Task: estimate the r²SCAN result for CrMo5 in C2/m, No. 12.
Answer: lattice constant a 9.824 Å, lattice constant b 3.112 Å, cell length c 6.215 Å, ρ 9.794 g/cm3, mean nearest-neighbor separation 2.669 Å and conventional-cell β 108.4 deg

Q: What does SevenNet-l3i5 (machine-learned potential) give for BiFeNbO6Sr in R3, No. 146 (-0.75% (0001) biaxial strain)?
A: The E_strained − E_unstrained is 1.005 meV atom⁻¹ and the mean in-plane stress σ∥ (positive = tensile) is -1.560 GPa.

Task: estimate the LDA+U result for Ag2CrS2F in P-3m1 (spins tetrahedral).
Answer: maximum local spin moment 2.942 μB and energy relative to the ferromagnetically initialized state 50.93 meV per Cr atom

Task: estimate the GGA-PBEsol result for MoO5Sr2 in C2, No. 5.
Answer: atomic volume 17 Å³ per atom

Q: What does PET-OMat-S (machine-learned potential) give for Cd4MgHgSe4Te2 in Pmm2 (at 1.5 GPa)?
A: The atomic volume is 31 Å³ per atom.

Task: estimate the r²SCAN result for LaMg3Zr2 in P4/mmm, No. 123.
Answer: E_form 0.0 eV per atom

Measurements on unstrained ZnS (4H, P63mc) find a band gap of 3.85 eV.
Q: What does PBE0 give for 4H-ZnS in P63mc (+1.8% shear strain between [0001] and [1-100])?
A: The calculated band gap is 3.9 eV.

Task: estimate the r²SCAN+rVV10 result for Ti8Fe6IrPt in I4/mmm.
Answer: atomic volume 13 Å³ per atom

Q: What does HSE give for La4Mg4N4O3S in Cm, No. 8 (+1.5% (001) biaxial strain)?
A: The calculated minimum direct energy gap is 1.980 eV, the E_strained − E_unstrained is 2.579 meV atom⁻¹ and the mean in-plane stress σ∥ (positive = tensile) is 1.500 GPa.

Task: estimate the GGA-PBEsol result for CuMn4Nb5 in P4/mmm, No. 123.
Answer: mean density of states in a window of roughly ±0.2 eV centred on EF 0.484 states/eV per atom

Task: estimate the r²SCAN result for GeRu2ScSi in I4mm, No. 107.
Answer: E_form -0.7 eV per atom

Task: estimate the HSE result for CdClSbSe2 in C2/m, No. 12 (cell parameters taken from CdSbS2Cl).
Answer: Debye temperature from elastic wave velocities 210.2 K

Q: What does r²SCAN give for AlFe3Ge2 in P6/mmm, No. 191 ((0001)-layered antiferromagnetic order)?
A: The mean density of states in a window of roughly ±0.4 eV centred on EF is 0.390 states/eV per atom, the maximum local spin moment is 2.201 μB and the energy difference E − E(FM start) is -34.82 meV per Fe atom.

Q: What does r²SCAN give for AuBaP in P-6m2, No. 187?
A: The lattice constant a is 4.416 Å, the cell length c is 13.72 Å, the ρ is 7.857 g/cm3, the mean nearest-neighbor separation is 2.839 Å, the shortest bond length from P to its first coordination sphere is 2.549 Å and the longest P bond length in the first coordination shell is 2.549 Å.

Task: estimate the WC result for LiLa2RuO6 in C2/m (-3.6% biaxial strain in the (001) plane) (remark: doubtful: the gap is so narrow that the bands may be crossed or inverted).
Answer: calculated band gap 0.1 eV

Task: estimate the MACE-MPA-0 (machine-learned potential) result for As2GaIn in P3m1, No. 156 (remark: without LO-TO splitting).
Answer: highest optical phonon frequency at Γ 234 cm^-1

Q: What does GGA-PBEsol give for AlGaSSeTe in P1, No. 1 (-0.5% (100) biaxial strain)?
A: The average electron effective mass is 0.25 m_e.

Q: What does GGA-PBEsol give for Ta3V4 in I4/mmm, No. 139?
A: The mean density of states in a window of roughly ±0.2 eV centred on EF is 1.597 states/eV per atom.

In experiments on ZnO (F-43m), the band gap is 3.27 eV (zinc blende).
Q: What does DD-RSH-CAM give for zinc oxide (ZnO) in F-43m, No. 216?
A: The calculated band gap is 3.2 eV.

Task: estimate the GGA-PBEsol result for Cl5MoNa2O in I4mm, No. 107.
Answer: net magnetization 0.1 μB per atom

Task: estimate the BLYP result for MnFe2Sn in P4/mmm.
Answer: mean density of states in a window of roughly ±0.4 eV centred on EF 1.015 states/eV per atom, spin polarisation in the vicinity of the Fermi level -0.76 % and maximum local spin moment 2.771 μB

Q: What does r²SCAN give for GaPt2Sc in Cmcm, No. 63?
A: The ρ is 12.66 g/cm3, the mean nearest-neighbor separation is 2.619 Å, the lattice constant a is 3.444 Å, the lattice constant b is 10.66 Å, the cell length c is 7.211 Å and the average distance from the Ga site to its 9 nearest neighbors is 2.693 Å.

Task: estimate the PET-OMat-S (machine-learned potential) result for CrPt4Ni3 in I4/mmm (-3.6% uniaxial strain along [001]).
Answer: atomic volume 13 Å³ per atom

Task: estimate the LDA result for MgPb5Se6 in R32, No. 155 (remark: doubtful: it includes the strain energy of another functional's geometry).
Answer: E_form -0.5 eV per atom